First-principles data

trigonal Ta2C (0001) contact on rhombohedral B6As (01-12) / r2SCAN+rVV10 with HSE06 band edges (remark: this method failed a lab check: a barrier's change between two metals on one substrate) / n-type barrier height 1.03 eV / p-type barrier height 2.36 eV
interface of YSc0.25In0.75O3 with BaTiO3 (substrate: YSc0.25In0.75O3(001)) / a dielectric-dependent hybrid+SOC (remark: this method failed a lab check: barrier for electrons) / CBO (second layer relative to the first layer) -1.94 eV
cubic Ag (110) grown on rhombohedral RbSmS2 (0001), fit 2 / r2SCAN+rVV10 / closest atomic contact across the interface 3.42 angstrom / dipole potential step across the interface 2.20 eV
Pd (111) bonded to Al2O3 (01−12) (corundum structure) / r2SCAN+rVV10 with HSE06 band edges / n-type barrier height 4.61 eV
tetragonal CuAlSe2 (110) grown on cubic ZnSe (110) / r2SCAN+rVV10 / work per unit area to separate the interface into two free surfaces 1.11 J/m^2 / closest atomic contact across the interface 2.39 angstrom / dipole potential step across the interface 0.222 eV
monolayer WSTe stacked on monolayer SnS / r2SCAN+rVV10 / binding energy per unit area 19.1 meV/Å^2 / d_interlayer 3.63 angstrom / interlayer dipole step -0.112 eV
trigonal Ag2F (01-11) contact on tetragonal CuGaTe2 (110) / r2SCAN+rVV10 with HSE06 band edges (remark: this method failed a lab check: a barrier's change between two metals on one substrate) / n-type barrier height 0.880 eV / p-type barrier height 0.320 eV
hexagonal NbSi2 (10-11) grown on tetragonal SrZnF4 (112) / r2SCAN+rVV10 (remark: this method failed a lab check: work of separation) / work per unit area to separate the interface into two free surfaces 0.912 J/m^2
alpha-NaFeO2-type SrHfN2 / r2SCAN+rVV10 / minimum matching area on Si(001) within 2% lattice mismatch 177 Å² / misfit strain for the best simple lattice match to Si(001) 15.4 %
interface of GaAsSb (Sb content 87.5%) with InAs (substrate: InAs(001)) / HSE06+SOC / CBO (second layer relative to the first layer) -0.731 eV / VBO (first layer relative to the second layer) 0.543 eV / computed band gap of the first layer 0.487 eV / computed band gap of the second layer 0.300 eV
SiC (110) [F-43m] grown on cubic LiBr (110), fit 2 / r2SCAN+rVV10 / work per unit area to separate the interface into two free surfaces 0.736 J/m^2 / closest atomic contact across the interface 2.08 angstrom / dipole potential step across the interface 1.09 eV
tetragonal TaRu (111) grown on cubic HoS (100) / r2SCAN+rVV10 / work per unit area to separate the interface into two free surfaces 2.72 J/m^2 / closest atomic contact across the interface 2.37 angstrom / V_CPD 2.09 eV
F-43m BN(110) on Fm-3m Na2S(110), fit 2 / r2SCAN+rVV10 with HSE06 band edges / VBO (film relative to the substrate) -0.895 eV / CBO (film relative to the substrate) 1.31 eV
orthorhombic La3TaO7 (110) grown on tetragonal BaS3 (101) / r2SCAN+rVV10 / work per unit area to separate the interface into two free surfaces 1.21 J/m^2 / closest atomic contact across the interface 2.47 angstrom / dipole potential step across the interface -1.46 eV
monolayer ZrSe2 stacked on monolayer PtSTe / r2SCAN+rVV10 (remark: unreliable, as it has next to no gap) / binding energy per unit area 15.0 meV/Å^2 / d_interlayer 3.60 angstrom / interlayer dipole step 0.276 eV
orthorhombic RuAs2 (101) grown on cubic Ge (100) / r2SCAN+rVV10 / work per unit area to separate the interface into two free surfaces 1.84 J/m^2 / closest atomic contact across the interface 2.45 angstrom / dipole potential step across the interface 0.199 eV
cubic Au (111) grown on rhombohedral RbLaO2 (10-14), fit 2 / r2SCAN+rVV10 (remark: this method failed a lab check: work of separation) / work per unit area to separate the interface into two free surfaces 0.779 J/m^2
Au (001) bonded to Al2O3 (100) (β-gallia structure) / r2SCAN+rVV10 / vertical distance across the interface 2.84 angstrom
orthorhombic Pd3B (010) contact on hexagonal MoSe2 (0001) / r2SCAN+rVV10 with HSE06 band edges (remark: this method failed a lab check: a barrier's change between two metals on one substrate) / n-type barrier height 0.414 eV / p-type barrier height 0.987 eV
P63/mmc Ti(10-10) on R-3c InBO3(10-14) / r2SCAN+rVV10 / closest atomic contact across the interface 1.98 angstrom / dipole potential step across the interface -0.440 eV
tetragonal PtS (101)/cubic Cs2ZrCl6 (110) junction / r2SCAN+rVV10 with HSE06 band edges / VBO (film relative to the substrate) 2.85 eV / CBO (film relative to the substrate) -0.505 eV
trigonal BaMg2P2 (0001) grown on cubic Si (110), fit 3 / r2SCAN+rVV10 / work per unit area to separate the interface into two free surfaces 1.20 J/m^2 / closest atomic contact across the interface 2.27 angstrom / dipole potential step across the interface -1.63 eV
orthorhombic CuTe (001) grown on cubic InP (110) / r2SCAN+rVV10 / closest atomic contact across the interface 3.42 angstrom / dipole potential step across the interface -0.293 eV
P-6m2 MoP(0001) on R-3m Bi2Se3(0001) / r2SCAN+rVV10 with HSE06 band edges (remark: this method failed a lab check: a barrier's change between two metals on one substrate) / p-type barrier height -0.115 eV